At the LAK on r2SCAN geometries level, an O atom (neighbours In at 2.11 Å (which has 6 O), In at 2.11 Å (6 O), In at 2.14 Å (5 O); 3.44 Å from the defect) at interstitial H (charge -1; as H on metal; nearest metals In at 1.9 Å, In at 2.0 Å, Zn at 3.1 Å, Zn at 3.2 Å and In at 3.3 Å) in amorphous In-Ga-Zn oxide (In:Ga:Zn = 2:1:2) (remark: such values missed their lab check; a learned potential made the glass; the structure isn't a minimum in HSE06; usually not the lowest form at this charge) shows a quadrupole coupling C_Q of ¹⁷O of 4.38 MHz and a field-gradient asymmetry η of 0.18.

According to DFT (r2SCAN), an ordered alloy with Bi on 1 of 16 Si sites in Si (Fd-3m) (neutral Si15Bi cell of symmetry F-43m, in tension along [111], other stresses relaxed) has a distance between the Si-Si neighbours that the load stretches most (at 12.5% tensile strain) of 2.680 Å, a distance between the Si-Si neighbours that the load stretches most (at 15% tensile strain) of 2.809 Å, a distance between the Si-Si neighbours that the load stretches most (at 16% tensile strain) of 2.862 Å, a distance between the Si-Si neighbours that the load stretches most (at 17.5% tensile strain) of 2.943 Å and a distance between the Si-Si neighbours that the load stretches most (at 20% tensile strain) of 3.146 Å.

According to RPBE//rev-vdW-DF2, an adlayer of CH$_{3}$O on the Si termination of MnP-type RhSi(011) in the b < a < c setting (1.58 nm² cell) (remark: not checked against measurements; the surface itself rearranges; may be far too high, as forms that rebuild the surface were set aside) has a mean formation energy per adsorbate (10.7 per nm², against CH4(g), H2O(g) and H2(g)) of 1.50 eV, a mean formation energy per adsorbate (11.4 per nm², against CH4(g), H2O(g) and H2(g)) of 1.57 eV and a mean formation energy per adsorbate (12.0 per nm², against CH4(g), H2O(g) and H2(g)) of 1.85 eV.

According to r2SCAN+rVV10//rev-vdW-DF2, the dissociation of SiF$_{2}$I* into SiF$_{2}$* and I* on Si-terminated hexagonal MoSi$_{2}$(10$\bar{1}$1) (remark: the same calculation in rev-vdW-DF2 missed its lab check; the surface itself rearranges) has an activation barrier from the adsorbed reactant of 0.28 eV.

According to DFT (r2SCAN), Ta migration by the vacancy mechanism in Ta4N3 (I4/mmm) (an ordered alloy, self-diffusion) (remark: not checked against measurements; activation energies built on it missed their lab check) has a migration barrier (within the (001) plane) of 3.67 eV and a upper bound on the migration barrier (in all three dimensions) of 4.95 eV.

According to PBE0-D3(BJ) on r2SCAN+rVV10 geometries, the reaction Al-O + H2O → Al-OH + H-O of one molecule with one Al-O bond in HfAl$_{2}$O$_{5}$ glass (at one 1.75 Å bond picked as typical, with the attacked Al bonded to 4 O, and the leaving O to 1 Al and 2 Hf at angles of 96° and 126° to the bond) (remark: the same calculation in r2SCAN+rVV10 missed its lab check on reaction energies; a learned potential made the glass; other bonds change too; the search is unsure in glasses with a metal; the attacked bond doesn't fully break; includes a lasting rearrangement of the glass) has a reaction energy (from the free gas and the empty glass, negative if favourable) of 0.47 eV.

According to DLPNO-CCSD(T)/CBS//B3LYP-D4 plus ωB97M-V/SMD solvation, the aqueous reaction H3PO4 + Ge(OH)3(NHGe(OH)3) → P(O)(OH)2(OGe(OH)3) + Ge(OH)3(NH2) (undissociated molecules at 1 mol/L in pure water, no explicit solvent) (remark: checked against only a few measurements) has a Gibbs energy of reaction at 25 °C of -14.5 kJ/mol.

At the ωB97M-V//PBE0-D3(BJ) level, the gas-phase reaction AlMe3(OH2) → AlMe3 + H2O (remark: this method missed its lab check) shows a bond dissociation enthalpy at 298 K of 65.3 kJ/mol, a Gibbs energy of reaction at 298 K and 1 bar of 26 kJ/mol, a Gibbs energy of reaction at 500 K and 1 bar of 0.0 kJ/mol and a Gibbs energy of reaction at 700 K and 1 bar of -24 kJ/mol.